TaNi5 (Cmmm) by PBEsol => lowest optical phonon at the zone centre (negative if imaginary) 151.6 cm⁻¹
Li2GaAlO4 (I-4) by PBEsol => volume 10.4 Å³/atom
Ba2Sn3O8 (C2/m), -1.5% isotropic strain within the (001) plane by r2SCAN => volume 16.0 Å³/atom
YScS3 (C2/m) by r²SCAN+D3(BJ) => hole mass (harmonic mean over directions) 1.081 m_e, highest zone-centre vibration of the computed cell 344.6 cm⁻¹, energy of mixing from Sc2S3 and Y2S3 in the P-3m1 structure 16.79 meV/atom